DFT results

orthorhombic tridymite (SiO2) (space group C2221), +0.5% uniaxial strain along [100] by non-SCC DFTB (tight binding) -> strain energy per atom 0.049 meV atom⁻¹, axial stress under uniaxial loading (tensile positive) 0.229 GPa
Tl2O, freestanding sheet, +3% biaxial strain in its plane by DFT-r2SCAN -> strain energy per atom 8.108 meV atom⁻¹, mean in-plane 2D stress (positive = tensile) 1.264 N/m
monoclinic YSc3InN5 (space group Cm), +2% biaxial strain in the (010) plane by PET-OMAD-S+D3(BJ) (machine-learned potential) -> strain energy per atom 11.75 meV atom⁻¹, mean in-plane stress σ∥ (positive = tensile) 7.887 GPa
monoclinic Na2Be2O3 (space group P21/c), +3.38% shear strain between [001] and [010] by DFT-r2SCAN -> strain energy per atom 2.824 meV atom⁻¹, shear stress 2.998 GPa
orthorhombic ordered Zr0.5Ti0.5O2 (space group Pmn21), +0.8% biaxial strain in the (010) plane by DFT-PBEsol -> strain energy per atom 1.165 meV atom⁻¹, mean in-plane stress σ∥ (positive = tensile) 1.380 GPa
MoP (space group P-6m2), -1% biaxial strain in the (10-10) plane by SevenNet-l3i5 (machine-learned potential) -> strain energy per atom 2.938 meV atom⁻¹, mean in-plane stress σ∥ (positive = tensile) -3.228 GPa
LaSc2S4I (space group P4/mmm), -3% uniaxial strain along [100], other dimensions held by DFT (LDA) -> strain energy per atom 7.591 meV atom⁻¹, axial stress under uniaxial loading (tensile positive) -2.763 GPa
rhombohedral ordered Ge2.5Si0.5N4 (space group R-3m), +3% biaxial strain in the (0001) plane, other dimensions held by PET-OMat-S+D3(BJ) (machine-learned potential) -> strain energy per atom 30.49 meV atom⁻¹, mean in-plane stress σ∥ (positive = tensile) 15.55 GPa
orthorhombic Ti2VMoSi8 (space group C222), +2.25% shear strain between [100] and [001] by PET-MAD-S 1.6 (machine-learned potential) -> strain energy per atom 2.661 meV atom⁻¹, shear stress 2.957 GPa
orthorhombic NaGe2N3 (space group Cmc21), -0.75% uniaxial strain along [010] by r2SCAN+D3(BJ)-ATM -> strain energy per atom 0.461 meV atom⁻¹, axial stress under uniaxial loading (tensile positive) -1.622 GPa
monoclinic NaFeO2 (space group C2/m), -0.5% biaxial strain in the (100) plane by SevenNet-0+D3(BJ) (machine-learned potential) -> strain energy per atom 0.361 meV atom⁻¹, mean in-plane stress σ∥ (positive = tensile) -1.076 GPa
tetragonal TlSbO2 (space group P4mm), -2.25% biaxial strain in the (001) plane, other dimensions held by PBE+D3(BJ) -> strain energy per atom 11.79 meV atom⁻¹, mean in-plane stress σ∥ (positive = tensile) -4.467 GPa
cubic BaZrO3, +1.5% uniaxial strain along [001] by rigid-ion Morse (force field) -> strain energy per atom 3.360 meV atom⁻¹, axial stress under uniaxial loading (tensile positive) 4.727 GPa
trigonal ordered In0.5Ga0.5N (space group P3m1), +4.5% biaxial strain in the (0001) plane, other dimensions held by MACE-MPA-0 (machine-learned potential) -> strain energy per atom 44.15 meV atom⁻¹, mean in-plane stress σ∥ (positive = tensile) 10.39 GPa
Ni3Ag3Sn2 (space group Amm2), -3% biaxial strain in the (001) plane, other dimensions held by PET-OMat-S (machine-learned potential) -> strain energy per atom 24.95 meV atom⁻¹, mean in-plane stress σ∥ (positive = tensile) -9.050 GPa
rhombohedral Pt4Au3 (space group R3m), +3% uniaxial strain along [0001] by EAM (force field) -> strain energy per atom 5.834 meV atom⁻¹, axial stress under uniaxial loading (tensile positive) 3.939 GPa
ZnCl2, freestanding sheet, +2% biaxial strain in its plane by r2SCAN+D3(BJ) -> strain energy per atom 3.719 meV atom⁻¹, mean in-plane 2D stress (positive = tensile) 1.245 N/m
trigonal Te (space group P3221), +3.6% uniaxial strain along [0001] by SevenNet-l3i5+D3(BJ) (machine-learned potential) (remark: doubtful: it relaxed to a cell whose proportions differ from the given one's by over 8%) -> strain energy per atom 0.327 meV atom⁻¹, axial stress under uniaxial loading (tensile positive) 0.103 GPa
trigonal Mg2Cd3Zn3O8 (space group P3m1), -1.2% uniaxial strain along [0001] by MACE-MPA-0 (machine-learned potential) -> strain energy per atom 0.682 meV atom⁻¹, axial stress under uniaxial loading (tensile positive) -1.278 GPa
orthorhombic ordered Mg0.25Zn0.75O (space group Pmm2), -0.75% biaxial strain in the (001) plane by SCAN -> strain energy per atom 0.418 meV atom⁻¹, mean in-plane stress σ∥ (positive = tensile) -0.631 GPa
Sn4S5Se3 (space group Cm), -0.8% biaxial strain in the (001) plane by SevenNet-0 (machine-learned potential) -> strain energy per atom 0.694 meV atom⁻¹, mean in-plane stress σ∥ (positive = tensile) -0.548 GPa
monoclinic TaNb5AsP5 (space group Cm), +1.5% shear strain between [001] and [010] by PET-MAD-S 1.6 (machine-learned potential) -> strain energy per atom 1.766 meV atom⁻¹, shear stress 2.330 GPa
cubic Ti2Ni (space group Fd-3m), -1.2% uniaxial strain along [001] by MEAM (force field) -> strain energy per atom 0.849 meV atom⁻¹, axial stress under uniaxial loading (tensile positive) -1.496 GPa
FeCo3 (space group Pmm2), -1% biaxial strain in the (010) plane by EAM (force field) -> strain energy per atom 2.237 meV atom⁻¹, mean in-plane stress σ∥ (positive = tensile) -3.524 GPa